crystal  symmetry  theory  formation energy from the elements [eV/atom]
Na2KBiF6  Fm-3m  DFT (PBE)  -2.4
intermetallic Gd$_8$CoGa$_3$  P6$_3$mc  PBE+U  -0.3